Simulation summary

## InAuNiSn (P3m1), neutral native In interstitial, supercell of 36 atoms
optPBE-vdW results
density of states within about 0.4 eV of the Fermi level: 0.439 states/eV per atom

## HfSn$_2$SiO$_8$ (I$\bar{4}$m2), Si-site Al, sublattice concentration 1/4
r2SCAN+D3(BJ)-ATM results
net spin moment of the cell: 1 μB
largest spin moment on one atom: 0.159 μB

## ordered MgSe$_{0.4}$S$_{0.4}$Te$_{0.2}$ (Cm)
r2SCAN meta-GGA results
volume: 20.4 Å³/atom

## ordered Hf$_{0.5}$Zr$_{0.5}$SSe (P2$_1$/m), nanosheet, 4L
HSE06+D3 results
remark: doubtful: the k-points may have missed a band edge, or a crossing of bands
electron affinity: 5.05 eV

## ordered Cd$_{0.6}$Hg$_{0.4}$Se$_{0.4}$Te$_{0.6}$ (Cm)
HSE06 hybrid DFT results
calculated band gap: 0.68 eV

## Mg$_3$Cd$_3$SSe$_5$ (Cm)
PBEsol+D3(BJ) results
electron effective mass: 0.15 m_e

## La$_2$PtPdP$_2$ (P$\bar{6}$m2), P-site As (next to 3 Pd), sublattice concentration 1/8
r2SCAN meta-GGA results
lattice constant a: 4.262 Å
lattice constant c: 8.140 Å
mean distance from the doped site to its 3 nearest neighbours: 2.536 Å
change in volume per atom: 0.779 %

## NaSrBO$_3$ (P2$_1$/c), Na-site Cd, sublattice concentration 1/8
r2SCAN meta-GGA results
net spin moment of the cell: 1 μB
largest spin moment on one atom: 0.198 μB

## avogadrite (KBF$_4$), (001) slab, 10.5 Å thick film
PET-MAD-S 1.6 (machine-learned potential) results
surface energy: 0.19 J/m2

## La2Pt4Ga3Al (P-4m2)
SOGGA results
density of states within about 0.4 eV of the Fermi level: 0.675 states/eV per atom

## 2H-NbSe$_2$, Nb-site Ca, sublattice concentration 1/8
GFN1-xTB (tight binding) results
remark: doubtful: the cells may differ in a second way, such as a distortion that only some of them made, so their differences needn't come from the stated change
density of states within about 0.4 eV of the Fermi level: 1.019 states/eV per atom

## beta-Cu$_2$V$_2$O$_7$
r2SCAN+rVV10 results
remark: not the ground state
formation energy: -1.90 eV/atom

## K$_2$HOCl (P2$_1$/m)
HSE06 hybrid DFT results
formation energy: -1.64 eV/atom

## MgZn$_2$Te$_3$ (I$\bar{4}$m2), (100) slab, 10.9 Å thick film
WC results
electron affinity: 3.61 eV

## HgPF6Br (P1)
r2SCAN+D3(BJ) results
remark: doubtful
hole mass (harmonic mean over directions): 5.714 m_e

## LaAg$_2$Si$_2$ (I4/mmm), (100) slab, 8.5 Å thick film
HSE06 hybrid DFT results
calculated band gap: 0.00 eV